First-principles data

[r2SCAN] Rh2PdPt9 in P4/mmm: volume = 15.1 Å³ per atom
[r2SCAN] GaMnMo in #107: (ρλ)_max (worst transport axis) = 596 ×10⁻¹⁶ Ω m²
[r2SCAN] HfScCa2O6 in #14: d ln M/d ln V = 0.23, bulk modulus under hydrostatic loading = 149 GPa
[r2SCAN] Cu4PdCa in #216: average imaginary part of the interband relative permittivity (800–2500 nm) = 45
[r2SCAN+rVV10] Tl2Se in #164: E_f = -0.41 eV per atom [measured: Tl2Se (phase not stated): formation enthalpy -94.1 kJ/mol (298.15 K)]
[r2SCAN with spin–orbit coupling] LiTlZrF6 in P-31c: valence-band spin-splitting energy = 0.00 meV, spin-splitting parameter α of the valence band = 0.00 eV Å, conduction-electron spin splitting = 0.00 meV, conduction-band spin-splitting coefficient α = 0.00 eV Å
[r2SCAN+rVV10] PrCsS2 in #194: NN Pr–S separation = 2.89 Å, NN Cs–S separation = 3.49 Å
[r2SCAN+rVV10] VPdSe5 in #63: electronic density of states at the Fermi level N(E_F) = 0.24 per eV per atom
[r2SCAN] In3Rh2 in #164: mean atoms-in-molecules (AIM) charge on Rh = -0.82 e, mean atoms-in-molecules (AIM) charge on In = 0.54 e
[r2SCAN] Cr2Sr6Li2ON8 in #2: G = 46.4 GPa, modulus of elasticity in tension = 117 GPa, Poisson coefficient = 0.26, density = 4.48 g cm⁻³, bulk modulus under hydrostatic loading = 79.4 GPa, universal elastic anisotropy index = 0.61
[r2SCAN] Pt2BaSbAs in #11: average volume of barium atoms by Bader partitioning = 24.4 Å3, average volume of platinum atoms by Bader partitioning = 23.6 Å3, average volume of antimony atoms by Bader partitioning = 23.3 Å3, average volume of arsenic atoms by Bader partitioning = 19.0 Å3
[r2SCAN] Pd9FeTe2 in #123: NN Fe–Pd separation = 2.71 Å, distance between nearest palladium atoms = 2.71 Å, NN Pd–Te separation = 2.83 Å